Simulation summary

orthorhombic TaMoSi(010) surface (space group Ima2, No. 46), film thickness 9.0 Å
functional: HSE06
workfunction: 3.86 eV

tetragonal Hf4ZrCN4 (space group I4mm, No. 107)
functional: PBEsol
remark: doubtful
density of states N(E) averaged over approximately E_F ± 0.4 eV: 0.257 states/eV per atom

tetragonal InGa2As3 (space group P-4m2, No. 115), neutral interstitial Ga, cell size N_atoms = 24
functional: r2SCAN
remark: doubtful: the result may have an error that comes from the set-up or the analysis
max. displacement of host atoms: 2.356 Å

orthorhombic ordered Hf0.5Ti0.5Se2(110) surface (space group Imma, No. 74), film thickness 7.7 Å
functional: r2SCAN
VBM depth below vacuum: 5.63 eV

In3Ga3S2Te4 (space group Cm)
functional: GW (G0W0@PBEsol)
theoretical minimum direct band gap: 1.544 eV

trigonal K3Nb2BiO9 (space group P-3m1, No. 164), neutral K vacancy defect (site 2 of 2), cell size N_atoms = 30
functional: r2SCAN
remark: doubtful: the moment doesn't fit the electron count, so bands are partly filled on this k-mesh
total spin moment m_s of the cell: 0.505 μ_B
maximum local spin moment: 0.084 μ_B

hexagonal SrCuGe(11-20) surface (space group P6_3/mmc, No. 194), film thickness 4.1 Å
functional: PBEsol
workfunction: 3.46 eV

ZrGa2-type TiAl2
functional: PBEsol+SOC
density of states N(E) averaged over approximately E_F ± 0.4 eV: 0.486 states/eV per atom

rhombohedral ScHfP2(11-20) surface (space group R-3m, No. 166), film thickness 12.9 Å
functional: PBEsol
workfunction: 3.99 eV

RuNi2Cu (space group R3m), (11-20) surface, 6.4 Å film
functional: HSE06
remark: doubtful
net magnetization: 0.75 Bohr magnetons per atom

hexagonal Sc2Cu3AgAl6 (space group P-6m2, No. 187)
functional: OFR2
remark: doubtful: it includes the strain energy of another functional's geometry
formation enthalpy: -0.31 eV per atom

La2ScAg (space group P4mm), (110) surface, 5.0 Å film
functional: PET-OMAD-S (machine-learned potential)
specific surface energy: 0.74 J m-2

Cr5B2Ge (space group I4/mcm)
functional: r²SCAN+rVV10
density of states N(E) averaged over approximately E_F ± 0.4 eV: 0.954 states/eV per atom

Sc5Ga2N7 (space group C2/m)
functional: r²SCAN+SOC
CBM effective mass: 0.41 m_0

Ba3Be3AsP2H3 (space group R3)
functional: r2SCAN
volume per atom: 17.8 Å³/atom

Mg4SnSe5 (space group Imm2)
functional: r2SCAN
volume per atom: 28.2 Å³/atom

RbNiInCl6 (space group P312), (11-20) surface, 9.5 Å film
functional: r2SCAN
EA: 4.89 eV

monoclinic Ta2Nb4CN5 (space group C2/m, No. 12)
functional: HSE12s
density of states N(E) averaged over approximately E_F ± 0.4 eV: 0.237 states/eV per atom

orthorhombic Hf2ZrIrN (space group Cmcm, No. 63), Ru substitutional on Ir, 1/6 substitution
functional: PBEsol
density of states N(E) averaged over approximately E_F ± 0.4 eV: 0.556 states/eV per atom

trigonal WTiC2 (space group P31m, No. 157)
functional: MACE-MPA-0 (machine-learned potential)
polycrystalline shear modulus in the Voigt-Reuss-Hill approximation: 52.93 GPa
aggregate Young's modulus Y (VRH): 149.0 GPa
elastic constant C11: 345.1 GPa
elastic constant C12: 288.7 GPa
elastic constant C13: 167.6 GPa
elastic constant C33: 490.0 GPa

orthorhombic CaPd2Sb (space group Pnma, No. 62)
functional: PBEsol
lowest zone-center optical phonon frequency (negative if imaginary): -46.97 cm⁻¹

monoclinic YCuSTe (space group P2_1/c, No. 14)
functional: HSE06
unit cell dimension a: 6.330 Å
cell parameter along the b axis: 7.410 Å
c-axis length: 7.393 Å
crystallographic density D_x: 5.989 g/cm³
mean nearest-neighbor separation: 2.491 Å
lattice angle β of the conventional cell: 93.41 deg

trigonal PdTe2 (palladium ditelluride) (space group P-3m1, No. 164), Cd substitutional on Pd, 5.56% Cd substitution
functional: LDA
density of states N(E) averaged over approximately E_F ± 0.4 eV: 0.512 states/eV per atom

tetragonal Fe12CoNiPt2 (space group I4/mmm, No. 139)
functional: r2SCAN
density of states N(E) averaged over approximately E_F ± 0.4 eV: 0.603 states/eV per atom
spin polarization P close to the Fermi level: -57.94 %
maximum local spin moment: 3.013 μ_B
mixing enthalpy with respect to P4/mmm Fe6CoPt and P4/mmm Fe6NiPt: 2.510 meV atom⁻¹

tetragonal Pt7SnSb2(100) surface (space group I4/mmm, No. 139), film thickness 4.0 Å
functional: PBEsol
density of states N(E) averaged over approximately E_F ± 0.2 eV: 0.569 states/eV per atom

tetragonal Ca2TiPd3Sb4 (space group P-4m2, No. 115), neutral Ca on the Sb site (site 3 of 3), 30-atom supercell, referenced to the pure elements
functional: PBEsol
formation enthalpy: 3.63 eV

rhombohedral ordered Rb0.5Na0.5HgBr3(11-20) surface (space group R-3, No. 148), film thickness 10.7 Å
functional: r2SCAN
theoretical minimum direct band gap: 3.053 eV

tetragonal Zr5RuFe4 (space group P4/mmm, No. 123)
functional: PBEsol
density of states N(E) averaged over approximately E_F ± 0.2 eV: 0.529 states/eV per atom
spin polarization P close to the Fermi level: 6.58 %
maximum local spin moment: 0.319 μ_B

U2BiN2 (space group I4/mmm)
functional: LDA
theoretical band-gap energy: 0.00 eV

Au2InSn, (100)-cut slab, thickness ≈ 8 Å, indexed as {11-20} in the underlying hexagonal cell, Bi substituted for the outermost In
functional: r2SCAN
theoretical band-gap energy: 0.00 eV

tetragonal Sc2HfIn3(101) surface (space group P4/mmm, No. 123), film thickness 12.2 Å
functional: r2SCAN
density of states N(E) averaged over approximately E_F ± 0.2 eV: 0.793 states/eV per atom

rhombohedral Ni6ZnGa8 (space group R-3, No. 148)
functional: r²SCAN+rVV10
theoretical band-gap energy: 0.00 eV